formula	system	functional	remark	quadrupole coupling C_Q of ⁷¹Ga [MHz]
a-InGaZnO4	Ga atom (bonded to 4 O; 2.92 Å from the defect) at interstitial H (charge +1; as a hydroxyl; nearest metals Ga at 2.3 Å, Ga at 2.4 Å, Zn at 2.6 Å, Zn at 2.6 Å and Ga at 2.9 Å)	HSE06 on r2SCAN geometries	such values missed their lab check; a learned potential made the glass	15.7